{"compound": "Sn₃Ga₃Nb₁₀", "space_group": "P1, No. 1", "system": "neutral Nb vacancy defect (next to 1 Ga, 2 Nb and 3 Sn), 32-atom host supercell", "method": "r2SCAN", "mean outward shift of the defect site's first shell of neighbours [Å]": -0.128, "largest shift of a host atom [Å]": 0.160}
{"compound": "BaBS3", "space_group": "P1", "system": "neutral S vacancy (site 1 of 6), 30-atom cell", "method": "HSE06", "mean outward shift of the defect site's first shell of neighbours [Å]": -0.532, "largest shift of a host atom [Å]": 1.078}
{"compound": "PtMoHf₂", "space_group": "P4/mmm, No. 123", "system": "neutral antisite Pt on the Hf sublattice, 32-atom host supercell", "method": "r2SCAN", "mean outward shift of the defect site's first shell of neighbours [Å]": -0.015, "largest shift of a host atom [Å]": 0.139}
{"compound": "AlNi₂O₄", "space_group": "I4₁/amd, No. 141", "system": "neutral Ni vacancy defect, 28-atom host supercell", "method": "r2SCAN", "mean outward shift of the defect site's first shell of neighbours [Å]": 0.097, "largest shift of a host atom [Å]": 0.177}
{"compound": "ordered Ba₀.₅Sr₀.₅MgSi", "space_group": "P4mm, No. 99", "system": "neutral Ba vacancy defect, 24-atom host supercell", "method": "r2SCAN", "mean outward shift of the defect site's first shell of neighbours [Å]": -0.025, "largest shift of a host atom [Å]": 0.123}
{"compound": "AgCa₂O₆At", "space_group": "R3, No. 146", "system": "neutral antisite At on the Ag sublattice, 40-atom host supercell", "method": "r2SCAN", "mean outward shift of the defect site's first shell of neighbours [Å]": -0.165, "largest shift of a host atom [Å]": 0.444}
{"compound": "PdRb₂I₆", "space_group": "I4/m, No. 87", "system": "neutral antisite I on the Pd sublattice, 36-atom host supercell", "method": "r2SCAN", "mean outward shift of the defect site's first shell of neighbours [Å]": 0.301, "largest shift of a host atom [Å]": 0.478}
{"compound": "Ti₃Te₅", "space_group": "P-1, No. 2", "system": "neutral Te vacancy defect (site 3 of 5), 32-atom host supercell", "method": "r2SCAN", "mean outward shift of the defect site's first shell of neighbours [Å]": 0.269, "largest shift of a host atom [Å]": 0.374}